Calculated properties

Crystal  Case  Method  Remark  H binding energy, E_F at the valence band top of Al₀.₂₅Ga₀.₇₅N, reference interstitial H 5.8 Å into Al₀.₂₅Ga₀.₇₅N, positive when bound [eV]  Binding energy of H (positive for bound) referenced to the H interstitial 5.8 Å deep in Al₀.₂₅Ga₀.₇₅N, E_F at midgap of Al₀.₂₅Ga₀.₇₅N [eV]  Energy gained by moving H from an interstitial site 5.8 Å into Al₀.₂₅Ga₀.₇₅N to the bound site, E_F at the conduction-band edge of Al₀.₂₅Ga₀.₇₅N [eV]
Mg on Ga's site with added H near the interface of Si3N4 on the polar faces of Al0.25Ga0.75N  3.1 Å into the Al0.25Ga0.75N from interface 1, the metal face, (0001), of Al0.25Ga0.75N against Si3N4  r²SCAN  one site in one model; its depth differs with its charge; not checked against measurements  1.52  1.52  1.00